compound; space group; system; functional; result; experiment
hexagonal yttrium orthoaluminate; P63/mmc; biaxial ε∥ = +3%, (11-20) plane; PBE; "energy relative to the unstrained cell 17.60 meV/atom; mean in-plane stress, positive in tension 7.948 GPa"; -
nitratine (sodium nitrate); -; biaxial ε∥ = +1.5%, (0001) plane; rSCAN; theoretical band gap 3.54 eV; -
ZrSe2; P-3m1; -; PBE+D3(BJ); "density 5.700 g/cm³; mean distance to the nearest neighbour 2.682 Å; lattice constant a 3.732 Å; lattice constant c 6.018 Å; mean distance from the Zr site to its 6 nearest neighbours 2.682 Å"; density = 5.47 g/cm³, a = 3.772, c = 6.128 Å (CdI2 type, single crystal)
ordered Sc0.25Al0.75N; P3m1; same cell size and shape as GaAl3N4; LDA; mean electron mass 0.92 m_e; -